Calculated properties

Crystal & Symmetry & System & Theory & Remark & Result & expt. \\
\hline
ordered Cs$_{0.25}$Na$_{0.25}$Li$_{1.5}$Si$_2$O$_5$ & C2/m & - & r2SCAN+rVV10 & - & net magnetic moment 0.00 μB per atom & - \\
(111)-oriented B$_2$Fe$_2$Si surface & Cmmm & - & r2SCAN & - & surface energy 1.37 J/m² & - \\
KP$_3$Si$_3$ & Pbam & - & r2SCAN+rVV10 & - & bulk modulus 35 GPa & - \\
Al$_2$CO & Pna2$_1$ & - & the study of doping limits (r2SCAN, against HSE06's band edges) & - & p-type doping limit above the valence-band top 1.12 eV; n-type doping limit below the conduction-band bottom 0.95 eV & - \\
(100)-oriented C$_3$Cr$_4$ surface & Pm$\bar{3}$m & slab: large & learned potential, on a structure that it relaxed and DFT didn't & - & adsorption energy of N by a learned potential, on a structure that it relaxed and DFT didn't -2.26 eV; adsorption energy of O by a learned potential, on a structure that it relaxed and DFT didn't -1.04 eV; adsorption energy of N less that of O by a learned potential, on a structure that it relaxed and DFT didn't -1.22 eV & - \\
Ag$_2$BInSe$_4$ & I$\bar{4}$ & - & G0W0@r2SCAN (with r2SCAN's spin-orbit coupling added) & - & calculated least direct gap by G0W0 with spin-orbit coupling 1.61 eV; calculated excess of the least direct gap over the band gap by G0W0 with spin-orbit coupling 0.06 eV & - \\
BaO$_{12}$W$_6$ & R$\bar{3}$ & - & r2SCAN & - & calculated band gap 2.21 eV & - \\
AuB$_{15}$Cu$_{16}$S$_{32}$ & P$\bar{4}$ & - & r2SCANh & - & formation energy -0.43 eV per atom & - \\
GaLa$_3$O$_6$ & R$\bar{3}$ & nonmagnetic calculation & r2SCAN+rVV10 & - & density 6.21 g/cm³; cohesive energy 6.54 eV/atom & - \\
ZnTe & P42/mnm & - & r2SCAN & - & electronic permittivity by r2SCAN 7.31 & ZnTe (F-43m): electronic permittivity = 7.4 \\
Co$_4$Fe$_3$Pd$_9$V$_2$ & P4/mmm & - & r2SCAN & - & shear modulus 75 GPa; Young's modulus 199 GPa & - \\
CsHf$_3$N$_5$Sc & R3m & - & r2SCAN+rVV10 & - & calculated band gap 0.00 eV & - \\
B$_8$In$_7$O$_{24}$Re & P$\bar{1}$ & - & r2SCAN & - & volume 10.4 Å³ per atom & - \\
(101)-oriented AlBe$_2$CuTe$_4$ surface & I$\bar{4}$2m & - & r2SCAN+rVV10 & - & surface energy 0.64 J/m² & - \\
(100)-oriented Ga$_2$Ru$_3$Sb$_5$ surface & I$\bar{4}$3m & - & learned potential, on a structure that it relaxed and DFT didn't & - & adsorption energy of O by a learned potential, on a structure that it relaxed and DFT didn't -0.02 eV; adsorption energy of S by a learned potential, on a structure that it relaxed and DFT didn't -1.66 eV; adsorption energy of O less that of S by a learned potential, on a structure that it relaxed and DFT didn't 1.64 eV & - \\
CsNaO & R$\bar{3}$m & - & r2SCAN+rVV10 & - & volume 22.4 Å³ per atom & - \\
SrTe$_4$Y$_2$ & Pnma & - & HSE06 & - & calculated least direct gap 1.45 eV; calculated band gap with spin-orbit coupling 1.24 eV & - \\
MoZn$_{12}$ & Im$\bar{3}$ & - & r2SCAN & - & formation energy 0.10 eV per atom & - \\
ordered Ba$_{0.25}$Sr$_{0.75}$Te$_{0.5}$Se$_{0.5}$ & R3m & rubidium dopant on a strontium site (RbSr) & the study of a defect (r2SCAN, along one configuration coordinate) & - & defect's Huang-Rhys factor 17.5; room-temperature width of the acceptor's emission band 0.31 eV & - \\
Ni$_2$O$_8$Te$_3$ & C2/c & neutral vacancy on the oxygen sublattice (VO) & r2SCAN+U & - & change of the net moment by a vacancy 0.00 μB & - \\
KPb$_6$S$_{24}$Tc & Pm & share: 40 & HSE06 with 40% exact exchange & - & band gap by HSE06 with 40% exact exchange 0.73 eV & - \\
ordered Cd$_{0.5}$Zn$_{0.5}$GeO$_3$ & C2/c & - & r2SCAN & - & volume 11.9 Å³ per atom & - \\
Ag$_5$Au$_2$In$_5$O$_{48}$S$_{12}$ & P$\bar{1}$ & - & HSE06 & with spin-orbit coupling & energy above competing phases 21 meV/atom & - \\
(001)-oriented LaMgNaO$_6$Te surface & P2$_1$ & - & r2SCAN & - & ionization potential 6.00 eV & - \\
O$_{12}$Sc$_6$Te & R$\bar{3}$ & - & r2SCAN & - & formation energy -3.33 eV per atom & - \\
YCuS2 & Pnma & (001) surface & r2SCAN+rVV10 & - & surface energy 0.73 J/m² & - \\
BiHf$_4$O$_{16}$Zr$_3$ & P1 & - & r2SCAN & - & volume 11.6 Å³ per atom & - \\
Na$_2$O$_4$SiZn & Pc & - & derived from HSE06, and from the study of self-trapping (r2SCAN, with the carrier's self-interaction removed), with any spin-orbit correction & - & calculated band gap, with any spin-orbit shift, less the depth of the self-trapped hole's level 3.43 eV & - \\
GaO$_4$Sb & I4$_1$md & - & r2SCAN+rVV10 & - & net magnetic moment 0.00 μB per atom & - \\
Be$_4$Hf$_{12}$PbSi$_8$Te$_4$ & C2/m & - & r2SCAN+rVV10 & - & mean surface energy of the equilibrium shape 0.55 J/m²; share of the equilibrium shape on its main form of face 76 %; flatness of the equilibrium shape 6.02; elongation of the equilibrium shape 1.05; sphericity of the equilibrium shape 0.55; formation energy of a 5 nm particle -0.608 eV per atom & - \\
NaLaS2 & C2/m & - & r2SCAN & - & calculated least direct gap 2.53 eV & - \\
Ca$_7$O$_{16}$PdSr$_8$ & Cmcm & - & r2SCAN & - & density 4.51 g/cm³; energy above competing phases 103 meV/atom; cohesive energy 5.30 eV/atom & - \\